reaction Ru(CH2CHCHCH2)(PhEt)* → Ru(PhEt)* + CH2CHCHCH2* on Ru(10-11), PhEt: ethylbenzene; harmonic transition-state theory on r2SCAN+rVV10//rev-vdW-DF2 (remark: the same calculation in rev-vdW-DF2 missed its lab check on barriers; an adsorbate's ring lies on the surface, and has nearly left its metal); base-10 logarithm of the forward reaction rate constant in s⁻¹ at 200 °C: 11.4; base-10 logarithm of the forward reaction rate constant in s⁻¹ at 300 °C: 11.7; base-10 logarithm of the forward reaction rate constant in s⁻¹ at 400 °C: 11.9